First-principles data

* cubic Al3Sc intermetallic (Pm-3m, cubic), random distribution of Hf on the Sc sublattice, 48% of Sc sites, equivalent to 12.0 per 100 total lattice sites: GGA-PBEsol typical Hf–Hf nearest-neighbor distance 4.06 Å, typical separation of Hf from its nearest Sc neighbour 4.06 Å, typical separation of Hf from its nearest Al neighbour 2.87 Å, typical Sc–Sc nearest-neighbor distance 4.06 Å, typical separation of Sc from its nearest Al neighbour 2.87 Å, typical Al–Al nearest-neighbor distance 2.87 Å